formula & case & method & bond length r(Hg–O) to the ligand's carboxyl group [Å] & Hg–OH bond length [Å] & shortest Hg–O$_w$ bond distance [Å] & maximum Hg–O distance to coordinated water [Å] \\
\hline
[Hg(C$_3$H$_3$O$_4$)(OH)(H$_2$O)$_2$] in aqueous solution & distorted seesaw, singlet, ligand bound by 1 carboxyl O, protonated at carboxyl O; ligand, in any protonation state: malonate & B3LYP-D4/C-PCM with no outer waters & 2.074 & 2.016 & 2.718 & 2.815 \\